Computed values

Q: What does DFT-LDA give for tetragonal Al₂CuRu (P4/mmm, No. 123)?
A: The average DOS within approximately ±0.2 eV of the Fermi level is 0.310 states/eV per atom and the avg. Fermi velocity vF is 6.474 10⁵ m/s.

Task: estimate the DFT (PBEsol) result for a (010) thin film of ordered Cs₀.₅Rb₀.₅ (~13 Å thick, indexed on the ordered crystal's axes, outermost Cs replaced by K).
Answer: average DOS within approximately ±0.2 eV of the Fermi level 0.989 states/eV per atom

Task: estimate the r2SCAN meta-GGA result for the (10-10) surface of ZrReSi (P-62m) (18.0 Å film).
Answer: average DOS within approximately ±0.2 eV of the Fermi level 0.393 states/eV per atom

Q: What does DFT (PBE) give for bct Sn (I4/mmm)?
A: The average DOS within approximately ±0.2 eV of the Fermi level is 0.537 states/eV per atom and the avg. Fermi velocity vF is 15.00 10⁵ m/s.

Q: What does DFT-LDA give for CoAgAl2 (P4/mmm)?
A: The average DOS within approximately ±0.2 eV of the Fermi level is 0.436 states/eV per atom, the avg. Fermi velocity vF is 4.786 10⁵ m/s, the spin polarization near the Fermi level is -7.03 % and the maximum atom-resolved spin moment is 0.431 μB.

Task: estimate the DFT (PBE) result for a (11-20) slab of hexagonal MoN₂Ta (P6₃/mmc, No. 194) (7.3 Å thin film).
Answer: average DOS within approximately ±0.2 eV of the Fermi level 0.639 states/eV per atom

Q: What does WC+SOC give for a (111) thin film of IrSi₂ (thickness ≈ 10 Å)?
A: The average DOS within approximately ±0.2 eV of the Fermi level is 0.601 states/eV per atom.

Q: What does DFT-LDA give for a sheet of MoSeTe (P21/m) (2 layers)?
A: The average DOS within approximately ±0.2 eV of the Fermi level is 0.332 states/eV per atom.